CaMg5Sn2 intermetallic in #71; DFT-r2SCAN; g(E_F): 0.33 per eV per atom
RbRhNpSe3 in P21/m; r2SCAN+rVV10; g(E_F): 0.32 per eV per atom
Pt12In3Sn intermetallic in #123; DFT-r2SCAN; g(E_F): 0.69 per eV per atom
Mo2Fe5SiB2 in #127; DFT-r2SCAN; g(E_F): 0.60 per eV per atom
Sc2MgIr4In in P4/mmm; DFT-r2SCAN; g(E_F): 0.32 per eV per atom
Sc6CoIn2 intermetallic in #189; DFT-r2SCAN; g(E_F): 0.55 per eV per atom
scandium magnesium copper germanide (Sc3Mg3CuGe2) in #189; DFT-r2SCAN; g(E_F): 0.29 per eV per atom
Y2Pd15Ag2 intermetallic in #166; DFT-r2SCAN; g(E_F): 0.95 per eV per atom
Ca5Cu2Sn5 intermetallic in #71; DFT-r2SCAN; g(E_F): 0.41 per eV per atom
scandium platinum carbide (Sc4PtC2) in #63; DFT-r2SCAN; g(E_F): 0.62 per eV per atom
ZrAsSe in #129; DFT-r2SCAN; g(E_F): 0.36 per eV per atom
Ca2Ir2Ge2C in #12; DFT-r2SCAN; g(E_F): 0.42 per eV per atom